| formula | system | functional | remark | result |
|---|---|---|---|---|
| an adlayer of CH3 on Mo/Si-terminated tetragonal MoSi2(110) | 1.25 nm² cell | rev-vdW-DF2 | not checked against measurements; the surface itself rearranges; at best metastable in rev-vdW-DF2; a forced packing, past saturation | mean adsorption energy per adsorbate (negative if bound) (12.8 per nm²) -1.17 eV |
| electron-impact cracking of WHCl gas to WH⁺ + Cl + 2e⁻ | - | B2GP-PLYP-D3(BJ)//ωB97X-D3(BJ) | not checked against measurements | thermochemical threshold energy at 0 K 12.34 eV |
| cation-codoped polar orthorhombic Hf$_{0.5}$Zr$_{0.5}$O$_{2}$ containing Sc (6.25% of cation sites) and Ta (6.25% of cation sites) | stress-free, one quasi-random Hf14Zr14Sc2Ta2O64 cell, uniform polarization reversal with the polar and spacer layers swapping roles | r2SCAN | the same calculation in r2SCAN+rVV10 missed its lab check; another path to the same state is lower; real films switch at far lower fields | intrinsic coercive field from the path's steepest slope (forward) 14.2 MV/cm; intrinsic coercive field from the path's steepest slope (backward) 12.1 MV/cm |
| Co-doped polar orthorhombic ZrO$_{2}$ (Pca2₁) with Co on 3.12% of cation sites and charge-compensating vacancies on 1.56% of O sites | stress-free, one quasi-random Zr31CoO63 cell, uniform polarization reversal with the polar and spacer layers swapping roles | r²SCAN+rVV10 | - | volume per cation site (at the transition state) 33.94 Å³; calculated band gap (at the transition state) 2.22 eV |
| bare TiN(100) slab | MoO2Cl2 adsorbed on a full inhibitor layer of benzenethiol (bound by PhSH → C6H5S* + ½ H2; 2.8 per nm²), less one molecule per cell,, 1.78 nm² cell | transition-state theory on r²SCAN+rVV10 | not checked against measurements; its electronic state is in doubt; with estimated vibrations | Arrhenius activation energy of molecular desorption (400 °C) 3.95 eV; log10 of the prefactor of molecular desorption in s⁻¹ (400 °C) 19.1; log10 of the rate constant of molecular desorption in s⁻¹ (250 °C) -19.0; log10 of the rate constant of molecular desorption in s⁻¹ (400 °C) -10.5; log10 of the rate constant of molecular desorption in s⁻¹ (550 °C) -5.1 |
| hydroxylated monoclinic ZrO$_{2}$ ($\bar{1}$11) surface with a bridging OH density of 4.5 nm⁻² | MoO2Br2 adsorbed, 1.33 nm² cell | ωB97M-V//r²SCAN+rVV10 | not checked against measurements; includes a rearrangement of the surface; the adsorbed molecule has a nearly broken bond | molecular adsorption energy (negative if bound) -2.77 eV |
| amorphous In-Ga-Zn-O (In:Ga:Zn = 5:1:3) | O atom (of a hydroxyl; neighbours In at 2.20 Å (which has 6 O), In at 2.29 Å (5 O); H at 0.982 Å; 0.98 Å from the defect) at interstitial H (charge -1; as a hydroxyl; nearest metals In at 2.5 Å, In at 2.6 Å, In at 2.6 Å, In at 2.7 Å and Zn at 3.4 Å) | HSE06 on r²SCAN geometries | such values missed their lab check; a learned potential made the glass; it may ionize in a larger cell; metals trap two of the electrons, and in HSE06 such forms are almost never as stable as charge +1; includes a lasting rearrangement of the glass; the sign means little, as η is near 1 | quadrupole coupling C_Q of ¹⁷O 6.07 MHz; field-gradient asymmetry η 0.78 |
| P42/nmc-phase Hf$_{0.5}$Zr$_{0.5}$O$_{2}$ with 6.25% Y and 3.12% Ge cation substitution, compensated by vacancies on 1.56% of the O sites | stress-free, one quasi-random Zr15Hf14Y2GeO63 cell | r2SCAN | not checked against measurements | shortest edge of the pseudocubic cell 5.094 Å; middle edge of the pseudocubic cell 5.095 Å; longest edge of the pseudocubic cell 5.186 Å |
| rutile-phase TiO$_{2}$ with 1 substitutional Ge on the Ti sublattice per 8-formula-unit supercell | (110) film at 0% biaxial strain, space group C2/m, the ideal rutile cell's axes a ≤ b, single domain at 0 K and fixed strain | PBEsol | the same calculation in r2SCAN+rVV10 missed its lab check; for one orientation of the dopants; undoped rutile TiO2 comes out much too soft | lowest principal static permittivity 98.4; middle principal static permittivity 185; highest principal static permittivity 202 |
| electron-induced heterolytic cleavage ScH$_{2}$ → ScH⁺ + H⁻ in the gas phase | - | B2GP-PLYP-D3(BJ)//ωB97X-D3(BJ) | not checked against measurements | thermochemical threshold energy at 0 K 8.47 eV |
| a-SiO$_{2}$ with an OH site density of 4.1 sites/nm² | reaction [C2H3O2]* + Mo(C6H6)2 → [C2H3O2]Mo(C6H6)* + C6H6 at a full inhibitor layer of acetic acid (bound by AcOH + OH* → C2H3O2* + H2O; 3.4 per nm²), less one molecule per cell,, 1.45 nm² cell | optB88-vdW//r²SCAN+rVV10 | not checked against measurements; from a constrained structure, not a true saddle; one patch of a glass that a learned potential made; the slab has a lower form | activation barrier (from the adsorbed state) 1.59 eV |
| surface reaction Al(CH$_{3}$CH(CH$_{2}$)CH$_{3}$)(acac)(ads) → Al(acac)(ads) + CH$_{3}$CH(CH$_{2}$)CH$_{3}$(ads) on the Al/Ir termination of IrAl(110) | acac: acetylacetonate | rev-vdW-DF2 | this method puts whole depositions too far uphill | reaction energy (each species adsorbed separately) 0.19 eV |